First-principles data

- MgPd6Zn5 (Cmmm), (010) surface, 6.1 Å film: r2SCAN meta-GGA surface energy γ 1.47 J/m^2
- Y3PTe2(10-10) surface (P-3m1), thickness t = 14.3 Å: SCAN+rVV10 (remark: doubtful: it includes the strain energy of another functional's geometry) surface energy γ 1.21 J/m^2
- NbPt2Pd6(001) surface (C2/m), thickness t = 11.8 Å: r2SCAN meta-GGA surface energy γ 1.62 J/m^2
- ULa2O6(11-20) surface (P-3m1), thickness t = 5.9 Å: r2SCAN+rVV10 surface energy γ 1.00 J/m^2
- Sc6CN2(100) surface (C2/m), thickness t = 20.6 Å: HSEsol (remark: doubtful: it includes the strain energy of another functional's geometry) surface energy γ 1.36 J/m^2
- TaIr8(100) surface (I4/mmm), thickness t = 8.2 Å: BLYP (remark: doubtful: it includes the strain energy of another functional's geometry) surface energy γ 2.39 J/m^2
- gamma′-TaCo3(311) surface, thickness t = 4.3 Å: optB88-vdW (remark: doubtful: it includes the strain energy of another functional's geometry) surface energy γ 3.16 J/m^2
- Ti4RhAg(110) surface (P4/mmm), thickness t = 4.2 Å: r2SCAN meta-GGA surface energy γ 2.03 J/m^2
- Sc6Zn5Sn(010) surface (Cmmm), thickness t = 7.1 Å: PET-MAD-S 1.6 (machine-learned potential) surface energy γ 1.55 J/m^2
- La2AgCu(110) surface (P4/mmm), thickness t = 5.2 Å: WC (remark: doubtful: it includes the strain energy of another functional's geometry) surface energy γ 0.88 J/m^2
- HfFeIrGa(110) surface (F-43m), thickness t = 6.5 Å: r2SCAN meta-GGA surface energy γ 1.90 J/m^2
- Pt5NiGeSi2 (I-4m2), (100) surface, 5.8 Å film: PET-OMat-S (machine-learned potential) (remark: doubtful: the cell's symmetry or starting geometry may have kept it from a lower structure) surface energy γ 1.33 J/m^2